At the MACE-MPA-0 (machine-learned potential) level, LiCdPSe4 (I-4) shows a lowest optical phonon at the zone centre (negative if imaginary) of 33.67 cm⁻¹. At the hybrid DFT (HSE06) level, a neutral H vacancy (site 1 of 2) in CaH4SeO6 (C2/c) (24-atom cell, from the pure elements) shows a formation energy of 3.28 eV. At the DFT (LDA) level, neutral H_i in Al3RuTi2 (P63/mmc) (36-atom supercell, referenced to the pure elements) (remark: doubtful: it includes the strain energy of another functional's geometry) shows a formation energy of -0.55 eV. At the r2SCAN+rVV10 level, CaH2PbO2Br2 (Cm) (remark: doubtful: it includes the strain energy of another functional's geometry) shows a formation energy of -1.77 eV/atom.